β-Si3N4(0001) with 6.0 OH and 6.0 NH per nm², recoil ejection of H from the surface, kick along the outward normal to the H atom, which has 1 H-O bond to the surface and lies 0.07 Å below the highest atom, 1.50 nm² cell at 0 K by r2SCAN -> H–O internuclear separation for the bond holding it to the surface before the recoil is applied 0.97 angstrom, Bader partial charge on the recoil hydrogen atom before it is kicked 0.68 e, mean Bader charge ⟨q_O⟩ of its bonding partners before the recoil -1.50 e